First-principles data

With ωB97X-D3(BJ), we obtain for gaseous SiMe3(StBu)⁺ (doublet, cation of: (tert-butanethiolato)trimethylsilane) a zero-point energy of 6.429 eV.